Computed values

With optB88-vdW, we obtain for a neutral Sc monovacancy (V_Sc) (4-fold site) in monoclinic Sc4SbS2 (P21/m, no. 11) (simulation box of 28 atoms) a density of states within about 0.4 eV of the Fermi level of 0.629 states/eV per atom. With DFT-HSE06, we obtain for a neutral Zr vacancy in ZrIrPt2 (P4/mmm) (32-atom cell) a density of states within about 0.4 eV of the Fermi level of 0.503 states/eV per atom. Calculations on a neutral Ir monovacancy (V_Ir) in cubic NaCaIrH6 (F-43m, no. 216) (simulation box of 72 atoms) with DFT-PBEsol (remark: doubtful: the moment doesn't fit the electron count, so bands are partly filled on this k-mesh) yield a calculated widest gap near the Fermi level of 2.843 eV and a calculated gap between filled and empty levels of 0.000 eV. Calculations on an orthorhombic Ta3Nb2Fe(1 0 0) slab (Cmmm, no. 65) (9.0 Å thick layer) with DFT-PBEsol yield a density of states within about 0.2 eV of the Fermi level of 1.123 states/eV per atom, a spin polarisation near the Fermi level of 1.56 % and a largest spin moment on one atom of 0.724 μB. Calculations on a neutral Cu monovacancy (V_Cu) (site 2 of 3) in monoclinic NiCu3 (C2/m, no. 12) (simulation box of 32 atoms) with DFT-r2SCAN (remark: doubtful: the average over energy may be far from the value at the Fermi level itself, and can even change the other way) yield a density of states within about 0.4 eV of the Fermi level of 0.545 states/eV per atom. With DFT-r2SCAN, we obtain for a (10-10) film of CoSn (about 10 Å thick, with Pb for the outermost Sn) a density of states within about 0.2 eV of the Fermi level of 0.725 states/eV per atom, a spin polarisation near the Fermi level of -29.68 % and a largest spin moment on one atom of 1.660 μB. Calculations on substitutional Cd on the Al site (Cd_Al) in rhombohedral MgLaPt4Al2 (R-3m, no. 166) (1 of 8 replaced) with TM (remark: doubtful: it includes the strain energy of another functional's geometry) yield a substitution energy of 1.48 eV. Calculations on substitutional S on the Sb site (S_Sb) in trigonal U2SbN2 (P-3m1, no. 164) (1 of 6 replaced) with DFT-PBEsol yield a density of states within about 0.4 eV of the Fermi level of 1.761 states/eV per atom, a spin polarisation near the Fermi level of 61.27 %, a net spin moment of the cell of 17.83 μB and a largest spin moment on one atom of 1.193 μB. Calculations on substitutional Br on the I site (Br_I) in trigonal ZrVI6 (P-31m, no. 162) (1 of 18 replaced) with HSE06+D3(BJ) (remark: not the ground state; doubtful: it includes the strain energy of another functional's geometry) yield a substitution energy of -0.39 eV. With WC, we obtain for substitutional I on the S site (I_S) (3-fold site) in monoclinic Ag2Cr2SiS6 (C2/m, no. 12) (1 of 18 replaced) (remark: not the ground state) a net spin moment of the cell of 17 μB and a largest spin moment on one atom of 2.736 μB. Calculations on tetragonal Pb4SnSSe4 (I4/m, no. 87) with PET-MAD-S 1.6 (machine-learned potential) yield a volume of 28.6 Å³ per atom. With WC, we obtain for Mg2CdZnSe4 (I-42m) a hole mass (harmonic mean over directions) of 0.319 m_e. With DFT-r2SCAN, we obtain for substitutional Nb on the Ti site (Nb_Ti) (14-fold site) in hexagonal Ti6Ga2C (P-62m, no. 189) (1 of 18 replaced) a density of states within about 0.4 eV of the Fermi level of 0.733 states/eV per atom. Calculations on a (110) surface slab of ErZn (thickness ≈ 7 Å, Y substituted for the outermost Er) with DFT-HSE06 yield a net moment of 0.51 μB per atom. With HISS, we obtain for an orthorhombic Ta6W5Mo(0 1 0) slab (Immm, no. 71) (6.8 Å thick layer) (remark: doubtful) a work function of 5.08 eV. Calculations on a neutral Rh monovacancy (V_Rh) in tetragonal SrRhIrGe2 (I-4m2, no. 119) (simulation box of 25 atoms) with DFT-r2SCAN yield a density of states within about 0.4 eV of the Fermi level of 0.311 states/eV per atom. With DFT-PBEsol, we obtain for the (100) surface of Cd6SSe5 (Cmmm) (8.4 Å film) a density of states within about 0.2 eV of the Fermi level of 0.236 states/eV per atom. With DFT (LDA), we obtain for substitutional Pb on the Ta site (Pb_Ta) in tetragonal Ta2Co (I4/mcm, no. 140) (doped with 25% lead) a density of states within about 0.4 eV of the Fermi level of 0.873 states/eV per atom. With DFT-r2SCAN, we obtain for orthorhombic Au12AgIn3 (Amm2, no. 38) a lattice constant a of 5.768 Å, a lattice constant b of 9.696 Å and a lattice constant c of 10.38 Å. Calculations on Cu2HgGeSe2Te2 (Fmm2) with HSE12s yield a density of states within about 0.4 eV of the Fermi level of 0.032 states/eV per atom. Calculations on monoclinic AgBS2 (C2/c, no. 15) with DFT-PBEsol (remark: without LO-TO splitting) yield a top optical phonon of 806 cm⁻¹. Calculations on a neutral native K interstitial (K_i) in orthorhombic ordered Rb0.8K0.2F (Immm, no. 71) (30-atom supercell, referenced to the pure elements) with DFT (LDA) (remark: doubtful: it includes the strain energy of another functional's geometry) yield a defect formation energy of 1.87 eV. Calculations on a neutral Ta-on-Co antisite defect (Ta_Co) in a sheet of PdCo2Ta4Se12 (38-atom supercell, referenced to the pure elements) with MACE-MPA-0 (machine-learned potential) yield a defect formation energy of -0.29 eV. With DFT-PBEsol, we obtain for the neutral N interstitial (N_i) in tetragonal SrCoSi (P4/nmm, no. 129) (24-atom supercell, referenced to the pure elements) a defect formation energy of -1.69 eV.